Computed values

r²SCAN gives K6Si2O7 in P2_1/c (at T = 300 K) a 90% thermal conductivity accumulation frequency of 183 cm^-1.
r²SCAN+U gives Fr2SrV4O12 in P4/mmm (at 300 K) a 50% thermal conductivity accumulation frequency of 94 cm^-1 and a 90% thermal conductivity accumulation frequency of 826 cm^-1.
r²SCAN predicts that grossular garnet Al2Ca3Si3O12 (at T = 300 K) has a 50% thermal conductivity accumulation frequency of 75 cm^-1 and a 90% thermal conductivity accumulation frequency of 221 cm^-1.
r²SCAN predicts that NaHF2 in R-3m (at 300 K) has a 50% thermal conductivity accumulation frequency of 79 cm^-1.
r²SCAN predicts that BeKP3O9 in P2_12_12_1 (at T = 300 K) has a 50% thermal conductivity accumulation frequency of 64 cm^-1.
r²SCAN+U predicts that Mo2Si4O23P4 in P-1 (at T = 300 K) has a 90% thermal conductivity accumulation frequency of 352 cm^-1.
r²SCAN gives NaBaP3O9 in P212121 (at 300 K) a 90% thermal conductivity accumulation frequency of 97 cm^-1.
r²SCAN+U gives LaCu3Fe4O12 in Im-3 (at 600 K) a 50% thermal conductivity accumulation frequency of 66 cm^-1 and a 90% thermal conductivity accumulation frequency of 201 cm^-1.